Simulation summary

Crystal; Symmetry; Method; Remark; Result
Li3Ge; Fm-3m; PET-OMAD-S (machine-learned potential); -; volume 15 A^3/atom
CdHgSe2; P3m1; PBEsol; without LO-TO splitting; highest Γ-point phonon frequency 180 cm^-1